{"formula": "CaGa2Sb2O7", "sg": "R32", "case": "(0001) surface", "xc": "r2SCAN", "surface energy [J/m²]": 0.7}
{"formula": "G-phase Co16Nb6Ge7", "case": "(100) surface", "xc": "r2SCAN", "surface energy [J/m²]": 2.4}
{"formula": "MnTa2B2", "sg": "P4/mbm", "case": "(301) surface", "xc": "r2SCAN+rVV10", "surface energy [J/m²]": 3.7}
{"formula": "spinel Cr2HgO4", "case": "(311) surface", "xc": "r2SCAN", "remark": "may be polar", "surface energy [J/m²]": 1.4}
{"formula": "As2Se2S", "sg": "C2/m", "case": "(101) surface", "xc": "r2SCAN+rVV10", "surface energy [J/m²]": 0.2}
{"formula": "GaSiO3", "sg": "I41/a", "case": "(100) surface", "xc": "r2SCAN", "surface energy [J/m²]": 0.9}
{"formula": "NiKPO4", "sg": "Pna21", "case": "(100) surface", "xc": "r2SCAN+U", "surface energy [J/m²]": 0.5}
{"formula": "GaIn3As4", "sg": "P-43m", "case": "(100) surface", "xc": "r2SCAN+rVV10", "surface energy [J/m²]": 0.5}
{"formula": "Rb3CuO2", "sg": "P21/c", "case": "(100) surface", "xc": "r2SCAN", "surface energy [J/m²]": 0.3}
{"formula": "GaNd3O6", "sg": "Cmc21", "case": "(221) surface", "xc": "r2SCAN", "remark": "may be polar", "surface energy [J/m²]": 1.1}
{"formula": "AlSrSiN3", "sg": "P21", "case": "(100) surface", "xc": "r2SCAN", "surface energy [J/m²]": 1.4}
{"formula": "AlMg2CuSe4", "sg": "Pmn21", "case": "(110) surface", "xc": "r2SCAN", "surface energy [J/m²]": 0.4}